Calculated properties

1. tetragonal ScIrAu$_{2}$ [No. 123], substitutional Ti on the Sc site, 1 out of 8: HSE06 N(E) within ~0.4 eV of E$_{F}$ 0.180 states/eV per atom
2. monoclinic IrPdSi$_{2}$ [No. 11]: HISS calculated VBM–CBM gap 0.00 eV
3. rhombohedral Zr$_{2}$Mo$_{2}$C$_{3}$ [No. 160], neutral vacant Mo site (3-fold site), 28-atom simulation cell, with respect to the elemental phases: PET-MAD-S 1.6 (machine-learned potential) energy of formation 2.90 eV
4. monoclinic Tl$_{2}$MoO$_{4}$ [No. 5], substitutional Pb on the Tl site (6-fold site), 1 out of 8: BEEF-vdW total spin moment per cell 0.999 μB, largest local magnetic moment (spin contribution) 0.176 μB